Calculations on the etch step (*Si)2(*SiF)SiF + Br(g) → (*Si)2SiBrF + *SiF• (Br• breaking the Si-Si dimer bond) on Si(100) 2×1 with both atoms of every dimer bearing one F (cell area 1.18 nm²) with r2SCAN+rVV10 (remark: this method missed its lab check on barriers; no saddle was found; semilocal DFT tends to lower or remove radicals' barriers) yield an activation barrier (from the start of the path) of 0.00 eV. With r2SCAN ΔSCF on r2SCAN+rVV10 geometries, we obtain for an N atom (in C12H33HfN4; bonded to 2 C and Hf; one of 2 alike) of reacted Hf(NEtMe)4 (turned into C12H33HfN4 (with H from the slab, on Hf and O)) on hydroxylated monoclinic HfO2(-111), with 2.3 terminal OH, 2.3 bridging OH and 2.3 H2O per nm² (coverage 0.76 per nm²) (remark: not checked against measurements; other products may be lower) a core-level N 1s binding-energy shift (relative to N bonded to 2 C and Hf in gaseous Hf(NEtMe)4) of -0.44 eV, an initial-state part of the N 1s shift (relative to N bonded to 2 C and Hf in gaseous Hf(NEtMe)4) of 0.40 eV and a final-state (screening) part of the N 1s shift (relative to N bonded to 2 C and Hf in gaseous Hf(NEtMe)4) of -0.84 eV. With BEEF-vdW on rev-vdW-DF2 geometries, we obtain for an ordered monolayer of the sulfonic acid C10H5F17O3S (R-SO3H → RSO3* + H*, R = 1H,1H,2H,2H-perfluorodecyl, H* on a surface anion) on clean GaN(10-10) surface (remark: not checked against measurements; a small difference, which magnifies errors) a reaction energy per added molecule (on going from 2.03 to 2.43 per nm², negative if favourable) of -3.9 eV and a reaction energy per added molecule (on going from 2.43 to 3.04 per nm², negative if favourable) of -5.4 eV. Calculations on the reaction 1/2 I2(g) → I(surface) on Ru(10-10) slab, initially bare, with I surface coverage of 2.2 atoms per square nanometre (cell area 0.92 nm²) with rev-vdW-DF2//r2SCAN+rVV10 (remark: r2SCAN+rVV10 missed its lab check; r2SCAN+rVV10's magnetism here may be an artefact) yield a mean reaction energy (from zero up to this coverage) of -2.44 eV and a mean reaction energy (from 1.1 per nm² up to this coverage) of -2.48 eV. Calculations on Os incorporated on the Sn sublattice in tetragonal rutile SnO2 (charge +1, spin 3/2, about D2h symmetry, nucleus: O with 3 Sn at 2.05 to 2.07 Å, 4.24 Å from the atom with the most spin, mean of 8 alike) with PBEsol on HSE06 geometries yield an isotropic ¹⁷O hyperfine coupling a of -0.85 MHz, an axial ¹⁷O hyperfine coupling b (A∥ = a + 2b) of -0.33 MHz, a quadrupole coupling eQVzz/h of ¹⁷O of 6.53 MHz and a net spin on the atom (in its Voronoi cell) of 0.005 electrons. With HSE06 on r2SCAN+rVV10 geometries, we obtain for polar orthorhombic (Pca21) HfO2 with Gd on 12.5% of the cation sites and compensating vacancies on 3.12% of the O sites ((111) film at 0% biaxial strain, one quasi-random Hf28Gd4O62 cell, uniform polarization reversal with oxygen crossing the cation planes, through Pbcm) (remark: 4f levels left out) a calculated band gap (at the transition state) of 4.91 eV. With r2SCAN on r2SCAN+rVV10 geometries, we obtain for the reaction Si-H + HBr → Si-Br + H2 of one molecule with one Si-H bond in hydrogenated a-Si containing 10 atomic percent hydrogen (represented by H12Si108) (representative 1.5 Å Si–H bond, attacked Si with 2 H + 2 Si neighbours, leaving H with 1 Si) (remark: the same calculation in r2SCAN+rVV10 missed its lab check on reaction energies; a learned potential made the glass; some cells of the glass have a lower form; the molecule splits at another bond first) a reaction energy (from the free gas and the empty glass, with the by-product removed to the gas, negative if favourable) of -0.05 eV. Calculations on the bimolecular gas-phase exchange SnH(CH3)3 + AlH3 → SnH2(CH3)2 + AlH2(CH3) with transition-state theory with Eckart tunneling on CCSD(T)//ωB97X-D3(BJ) (remark: not checked against measurements; its basis overbinds saddles with such heavy atoms, so the barrier is probably too low) yield a log10 of the rate constant in cm³ molecule⁻¹ s⁻¹ (100 °C, high-pressure limit) of -18.1, a log10 of the rate constant in cm³ molecule⁻¹ s⁻¹ (200 °C, high-pressure limit) of -17.2, a log10 of the rate constant in cm³ molecule⁻¹ s⁻¹ (300 °C, high-pressure limit) of -16.5 and a log10 of the rate constant in cm³ molecule⁻¹ s⁻¹ (400 °C, high-pressure limit) of -16.1. With HSE06, we obtain for a defect pair of a Ga-site vacancy and B incorporated on the Ga sublattice in GaAs (charge -1, spin 1, about Cs symmetry, nucleus: As with 4 Ga at 2.45 to 2.48 Å, 4.07 Å from the atom with the most spin, mean of 2 alike) (remark: the isotropic part lacks core polarization; in a test radical the isotropic part was over 25% off the all-electron value) an isotropic ⁷⁵As hyperfine coupling a of 7.48 MHz and an axial ⁷⁵As hyperfine coupling b (A∥ = a + 2b) of 8.13 MHz. With PBEsol on r2SCAN geometries, we obtain for Ti migration by the vacancy mechanism in HfC (Fm-3m) (on Hf's site, paired with a vacancy of Hf) (remark: not checked against measurements) a solute-vacancy binding energy (positive if they attract) of 0.60 eV. Calculations on the etch step (*N)2ZrF2 + HF(g) → (*N)ZrF3 + *NH (HF breaking the Zr-N back bond; once the site has reacted with 1 HF; Zr in place of the reacting Si atom; the site also has a dative bond to *NH; the site also has a dative bond to *NH2) on β-phase Si3N4 (0001) surface functionalized with NH2 at 6.0 groups/nm² and NH at 6.0 groups/nm² (in-plane cell area of 1.50 nm²) with HSE06-D3(BJ)//r2SCAN+rVV10 (remark: r2SCAN+rVV10 missed its lab check on barriers; a higher saddle may lie on the way; the saddle covers only a later part of the step; the saddle covers only part of the step; the saddle may be that of another motion) yield a reverse barrier of 0.80 eV. Calculations on H2 adsorbed on Al/Rh-terminated RhAl(110) precovered with 15.8 Al per nm² (1.01 nm² cell) with rev-vdW-DF2 yield a H-H bond length within the adsorbate of 0.75 Å. Calculations on the band of the rock of CH3 bonded to C (mixed with the rock of CH3 bonded to N; C-C stretch of CH3 bonded to C; the highest in wavenumber of 3 such; 2 modes per cell) at the reacting site after the step Ge-H* + Hf(NEtMe)4 → Ge-Hf(NEtMe)3* + HNEtMe on hydrogen-terminated germanium (100)-(2×1) with one hydrogen atom at each end of every dimer (simulation cell of 1.3 nm²) with GGA-PBEsol (remark: not checked against measurements; the product may have lower forms) yield an infrared intensity (per cell, field normal to the surface) of 0.3 km/mol. With ωB97M-V/SMD//B3LYP-D4 with 12 explicit outer waters, we obtain for the monoanion [WCl5(H2O)]⁻ in water solution (octahedral triplet, two unpaired electrons) (remark: a species may have a lower form) a total intrinsic atomic orbital charge on the outer waters of 0.05 e. With HSE06, we obtain for In on Ga's site next to interstitial O in beta-Ga2O3 (C2/m) (charge -1, spin 1/2, on the Ga site with 6 O at a mean 2.00 Å, about C1 symmetry, nucleus: O with 3 Ga at 1.80 to 1.97 Å, 4.54 Å from the atom with the most spin) (remark: this charge is never the stable one) an isotropic ¹⁷O hyperfine coupling a of -8.02 MHz, an axial ¹⁷O hyperfine coupling b (A∥ = a + 2b) of -2.77 MHz, a quadrupole coupling eQVzz/h of ¹⁷O of 6.40 MHz, a field-gradient asymmetry η of 0.19, a net spin on the atom (in its Voronoi cell) of 0.015 electrons and a net s spin on the atom (in its PAW sphere) of 0.001 electrons. With HSE06, we obtain for a C vacancy with added H near the interface of nitrided SiO2 on the polar faces of 4H-SiC (interface 1 of nitrided SiO2 on Si-face 4H-SiC (0001), 3.8 Å into the 4H-SiC) (remark: one site in one model) a net spin moment (charge state +1) of 0.00 μB, a length of the H atom's shortest bond, to Si (charge state +1) of 1.452 Å and an intrinsic atomic orbital (IAO) charge of the H atom (charge state +1) of -0.17 e. With LC-ωPBE-D3(BJ)/SMD//B3LYP-D4, we obtain for the silicon nitride wet-etch step in which water, aided by H3PO4, cleaves the Si-N bond of the model cluster SiF3-NHSiF3 in aqueous solution (explicit solvation by 3 further H2O, 1 mol dm⁻³ etchant, associative mechanism as an alternative to the lowest route found) (remark: this method missed its lab check; rough, as a constrained structure stands in for a saddle; ωB97M-V's Si-N barriers are far below those from measured etch rates) a Gibbs energy barrier at 25 °C (largest rise from the reactants or any minimum reached first) of 33.1 kJ/mol. Calculations on parallel bilayer CdI2 with AbC BcA stacking (stacking written from the bottom layer up, anion sites capitalized) with optB86b-vdW (remark: not checked against measurements) yield an interlayer shear mode of rigid layers of 11.3 cm-1 and an interlayer breathing mode of rigid layers of 22.5 cm-1. Calculations on AlI3 adsorbed on the mixed aluminum/iridium-terminated (110) face of IrAl already covered with 4.9 iodine atoms per square nanometer (A = 1.02 nm²) with rev-vdW-DF2 yield a shortest bond from adsorbate Al to surface Ir of 2.48 Å, a shortest bond from adsorbate I to surface Al of 2.90 Å and a longest Al-I bond length within the adsorbate of 2.68 Å. With HSE06, we obtain for In_Hf defect near the interface between amorphous HfO2 and the amorphous In3GaZn2O8 beneath it (at a depth of 5.6 Å in amorphous HfO2 from interface 2, 6-fold coordinated by O) (remark: one site in one model; involves a charge at which the stack's own anions bond to each other; this method missed its lab check) a transition level above valence band of amorphous In3GaZn2O8 (+1/-1) of 1.32 eV, a transition level below conduction band of amorphous In3GaZn2O8 (+1/-1) of 0.94 eV, a transition level above valence band of amorphous HfO2 (+1/-1) of 1.23 eV and a transition level below conduction band of amorphous HfO2 (+1/-1) of 4.33 eV. With optB88-vdW//rev-vdW-DF2, we obtain for Al(CH3)2Cl adsorbed on Al-terminated γ-TiAl(110) precovered with 17.5 Al per nm² (A = 1.37 nm²) (remark: the same calculation in rev-vdW-DF2 missed its lab check on clean surfaces; an adsorbed state may be short-lived) an adsorption energy (negative if bound) of -1.19 eV and a change in adsorption energy from the clean surface (positive if weaker) of 0.09 eV. With r²SCAN, we obtain for an O atom (bonded to 2 In and 1 Ga; 2.75 Å from the defect) at an O vacancy holding one H (charge +1; as H on metal; the missing O was bonded to 1 In, 1 Ga and 1 Zn; nearest metals Ga at 1.7 Å, Zn at 1.8 Å, In at 2.3 Å, Zn at 3.4 Å and In at 3.5 Å) in amorphous In-Ga-Zn-O (In:Ga:Zn = 5:1:3) (remark: such values missed their lab check; a learned potential made the glass) a quadrupole coupling C_Q of ¹⁷O of 5.34 MHz and a field-gradient asymmetry η of 0.24. Calculations on the near-interface V_Ga-3H complex at Al2O3 on GaN(0001) (3.4 Å into the GaN from its (0001) gallium-face interface with Al2O3 (interface 1)) with r²SCAN (remark: one site in one model; includes a wider rearrangement of the stack; not checked against measurements) yield a binding energy (positive if bound) relative to 3 free H atoms (charge 0 before and after) of 14.10 eV and a binding energy (positive if bound) relative to 3 free H atoms (Fermi level at the CBM of GaN) of 10.59 eV. With LAK on r2SCAN geometries, we obtain for a Ga atom (bonded to 5 O at 1.85 to 2.14 Å) in amorphous In-Ga-Zn oxide (In:Ga:Zn = 2:3:1) (defect-free, quenched sample 3) (remark: such values missed their lab check; a learned potential made the glass) a quadrupole coupling C_Q of ⁷¹Ga of -14.6 MHz.